First-principles data

formula	case	functional	remark	ΔEB(In 1s, initial state) with respect to the pristine-film In average [eV]	initial-state ΔBE(In 1s) vs. the same atom without the defect [eV]
amorphous InGaZnO4 of low density (4.75 g/cm³)	In atom (bonded to 5 O; 3.90 Å from the defect) at interstitial H (charge -1; as H on metal; nearest metals Ga at 1.7 Å, In at 2.0 Å, In at 2.4 Å, In at 3.2 Å and Ga at 3.4 Å)	DFT-r2SCAN	not checked against measurements; a learned potential made the glass; usually not the lowest form at this charge; without the cell's charged background, about 0.2 eV higher per unit of positive charge; with the core hole its sign may differ	0.01	-0.27